Simulation summary

## Cu2SiTe3 (space group Cmc21)
GGA-PBEsol results
remark: doubtful
mean electronic relative permittivity: 15.30
long-wavelength refractive index (mean over directions): 3.911

## lead(II,IV) oxide (space group Pbam), +4.5% [010] uniaxial strain
AK13 results
mean electronic relative permittivity: 5.305
long-wavelength refractive index (mean over directions): 2.303
experiment: unstrained Pb3O4 (minium, P42/mbc): refractive index = 2.4 (at 589 nm)

## InGa6P7 (space group Imm2), +2.4% biaxial strain in the (001) plane
GGA-PBEsol results
remark: doubtful
mean electronic relative permittivity: 11.12
long-wavelength refractive index (mean over directions): 3.335

## CsKAuCl (space group R3m)
r2SCAN+D4 results
mean electronic relative permittivity: 3.070
long-wavelength refractive index (mean over directions): 1.752
birefringence (extraordinary less ordinary index): -0.056

## anti-PbCl2-type rubidium telluride
r2SCAN meta-GGA results
mean electronic relative permittivity: 3.633
long-wavelength refractive index (mean over directions): 1.906

## ordered Mg0.5Zn0.5Se (space group R-3m)
GGA-PBEsol results
remark: doubtful
mean electronic relative permittivity: 9.153
long-wavelength refractive index (mean over directions): 3.025

## Sc3BiAs4O16 (space group P2)
r2SCAN meta-GGA results
mean electronic relative permittivity: 4.373
long-wavelength refractive index (mean over directions): 2.091

## TaCaNO2 (space group I4/mcm)
r2SCAN meta-GGA results
mean electronic relative permittivity: 6.992
long-wavelength refractive index (mean over directions): 2.644

## SrGe2Se3 (space group P-3m1)
GGA-PBEsol results
remark: doubtful
mean electronic relative permittivity: 15.29
long-wavelength refractive index (mean over directions): 3.911

## Ga2AgLiS4 (space group I-42m)
r2SCAN meta-GGA results
mean electronic relative permittivity: 5.333
long-wavelength refractive index (mean over directions): 2.309

## Mg4PbS3Se2 (space group C2/m)
GGA-PBEsol results
mean electronic relative permittivity: 7.682
long-wavelength refractive index (mean over directions): 2.772

## Ga2Mg3O6 (space group R3m)
AK13 results
mean electronic relative permittivity: 3.037
long-wavelength refractive index (mean over directions): 1.743
birefringence (extraordinary less ordinary index): -0.070

## ordered ZnS0.75Se0.25 (space group P-4m2)
AM05 results
mean electronic relative permittivity: 6.261
long-wavelength refractive index (mean over directions): 2.502
birefringence (extraordinary less ordinary index): -0.007

## ordered Ga0.25Al0.75Sb (space group Pmm2)
r2SCAN meta-GGA results
mean electronic relative permittivity: 11.25
long-wavelength refractive index (mean over directions): 3.354

## Ba4AsTe2I (space group I4/mmm), on the lattice of Ba4SbTe2I
r2SCAN meta-GGA results
remark: doubtful
mean electronic relative permittivity: 5.577
long-wavelength refractive index (mean over directions): 2.361

## dipotassium ditelluride (space group Pbam), (001) in-plane biaxial strain of -2.4%, no out-of-plane cell relaxation
GGA-PBEsol results
remark: doubtful
mean electronic relative permittivity: 9.132
long-wavelength refractive index (mean over directions): 3.022